First-principles data

crystal  symmetry  theory  formation energy from the elements [eV atom⁻¹]
tetragonal La₃Y₁₂Sc  P4/mmm, tetragonal  r2SCAN  0.0
monoclinic TaPdPt₃  C2/c, monoclinic  r2SCAN  -0.6
orthorhombic Fr₂CuMnS₄  Fddd, orthorhombic  r2SCAN+rVV10  -0.9
monoclinic Mg₃In₂Cl₈  C2/m, monoclinic  r2SCAN+rVV10  -1.8